First-principles data

DFT (PBE) predicts that Fe$_2$Al$_5$Si$_5$ (iron aluminum silicide) in Cmcm has a formation energy per atom of -0.08 eV atom⁻¹.
r2SCAN+rVV10 predicts that SnMoTe4 in P2/m has a formation energy per atom of -0.10 eV atom⁻¹.
MACE-MPA-0 (machine-learned potential) gives GdSeS in P4/nmm a formation energy per atom of -1.71 eV atom⁻¹.
DFT-LDA predicts that ordered Sn$_{0.2}$Si$_{0.8}$C in P3m1 has a formation energy per atom of 0.07 eV atom⁻¹.